{"compound": "diamond cubic Si", "space_group": "#227", "system": "aluminum interstitial (Al_i), in the growth that favours it most, with chemical potentials relative to the elements of 0 eV for Al", "method": "r2SCAN with HSE06 band edges", "remark": "a lower state may be missing; the defect may not keep this charge in a larger cell; an unsure finite-size correction; not checked against measurements", "formation energy with Fermi level at valence band top (charge +3) [eV]": 2.32}
{"compound": "the gas-phase dissociative ionization e⁻ + c-C3F6 → C3F5 (SMILES F[C]1C(F)(F)C1(F)F) + F⁺ + 2 e⁻", "system": "parent molecule: hexafluorocyclopropane", "method": "ωB97M-V//ωB97X-D3(BJ)", "thermochemical threshold energy at 0 K [eV]": 22.44}